* Cu3As (Pmmn): r2SCAN modulus of rigidity (G) 32 GPa, E-modulus 88.9 GPa
* monoclinic GeN4SiZn2 (P21), temperature: 300, grain: 20, mass of: Si, mass: 72.6: Boltzmann equation in r²SCAN, with Si's mass set to 72.6 direction-averaged κ_L (20 nm grains, 300 K, r²SCAN phonon BTE, one element's mass changed) 6.16 W/(m K)
* WC-type CCr (P-6m2): r2SCAN net magnetic moment μ 0.00 Bohr magnetons per atom
* alpha-AlNaO2 (R-3m), temperature: 300: Boltzmann equation in r²SCAN BTE-calculated mean phonon thermal conductivity κ_ph at 300 K using the r²SCAN functional 22.97 W/(m K), r2SCAN phonon thermal conductivity κ_ph in the direction of poorest heat conduction at 300 K 13.3 W/(m K), highest-to-lowest directional ratio of lattice thermal conductivity κ_l at 300 K obtained by solving the BTE with r2SCAN force constants 2.10, ⟨Γ/ω⟩ (phonon BTE, r2SCAN, 300 K) 1.10 %, wave-like tunneling fraction of the lattice thermal conductivity at 300 K from the Boltzmann transport equation with r2SCAN 1.00 %
* BaSrY2Al2Ti2O12 (Cm): r2SCAN clamped-ion permittivity ε_∞ computed with the r2SCAN functional 4.78
* stannite-type Cu2SiTe4Zn, temperature: 600, bands: hse06, carriers: holes, doping: 19: AMSET without the carriers' screening of phonons (r²SCAN's bands fitted to HSE06's, with spin-orbit coupling) thermoelectric power from AMSET for 10¹⁹ holes/cm³ at 600 K 346 μV/K, maximum p-type power factor at 600 K from AMSET 29.4 μW/(cm K²), p-type PF_max (AMSET, best axis, 600 K) 29.9 μW/(cm K²), p-type power factor anisotropy at 600 K (AMSET, best-axis peak over worst-axis value at the same doping) 1.1, peak p-type ZT at 600 K with an assumed lattice thermal conductivity 1.00
* rhombohedral magnesium aluminum nitride Mg3Al3N5 (R3m): at 0 K, r²SCAN largest component of the clamped Pockels tensor 1.11 pm/V, maximum clamped n³r/ε (ε along the applied field) 0.91 pm/V, constant-strain EO figure of merit n³r in the most favorable direction 11.5 pm/V
* MgNiO2 (P4/mmm), temperature: 300: Boltzmann equation in PET-OMat, on a structure that the potential relaxed and DFT didn't κ_C/(κ_P + κ_C) at 300 K (phonon BTE, ML potential) 2.00 %, four-phonon scattering fraction for heat-carrying phonons at 300 K (BTE, MLIP) 5.0 %, thermal-conductivity-weighted median phonon mean free path at 300 K from the BTE with a machine-learning interatomic potential 145.5 nm, a-axis lattice thermal conductivity at 300 K (BTE, machine-learned potential) 23.90 W/(m K), phononic thermal conductivity κ_ph parallel to the crystallographic b axis at 300 K from the BTE with a machine learning potential (MLP) 23.90 W/(m K), κ_L,c(300 K) from MLIP + phonon BTE 22.43 W/(m K)
* Sc5Se4 (R-3m), (10-11) surface: PBEsol γ_surf 0.87 J/m²
* Co2Pt (I4/mmm): r2SCAN net magnetic moment μ 1.47 Bohr magnetons per atom
* rhombohedral Ag2Ni2O9Te3 (R3): r²SCAN+U largest site-resolved magnetic moment 1.72 Bohr magnetons, spontaneous magnetization 0.00 T, energy gain of the FM state over the most stable alternative spin configuration -3 meV per magnetic atom
* monoclinic barium scandium antimonide Ba3ScSb3 (C2/m), temperature: 300: Boltzmann equation in PET-MAD, on a structure that the potential relaxed and DFT didn't κ_C/(κ_P + κ_C) at 300 K (phonon BTE, ML potential) 19.82 %, four-phonon scattering fraction for heat-carrying phonons at 300 K (BTE, MLIP) 22.0 %, thermal-conductivity-weighted median phonon mean free path at 300 K from the BTE with a machine-learning interatomic potential 14.6 nm, a-axis lattice thermal conductivity at 300 K (BTE, machine-learned potential) 0.71 W/(m K), phononic thermal conductivity κ_ph parallel to the crystallographic b axis at 300 K from the BTE with a machine learning potential (MLP) 0.48 W/(m K), κ_L,c(300 K) from MLIP + phonon BTE 0.64 W/(m K)